DFT results

## orthorhombic Na4AgF5 (space group Immm), interstitial hydrogen atom (H_i)
r2SCAN with HSE06 band edges results
(+/−) level relative to the valence band maximum: 2.27 eV
(+/−) level's depth below the conduction band minimum: 1.41 eV

## Ca2SnO4 (space group Pbam), La on Ca's site
hybrid DFT (HSE06) results
(+/0) level relative to the valence band maximum: 4.50 eV
(+/0) level's depth below the conduction band minimum: 0.04 eV

## monoclinic Sr5Ga6O14 (space group P2_1/c), lanthanum-for-strontium substitution (La_Sr), on the 4e position, fractional coordinates 0.41, 0.75, 0.0
hybrid DFT (HSE06) results
(+/0) level relative to the valence band maximum: 4.72 eV
(+/0) level's depth below the conduction band minimum: 0.04 eV

## rhombohedral lithium hexafluoroarsenate (space group R-3), lithium-site vacancy (V_Li)
hybrid DFT (HSE06) results
remark: further charges may be stable
(+/−) level relative to the valence band maximum: 1.46 eV
(+/−) level's depth below the conduction band minimum: 6.91 eV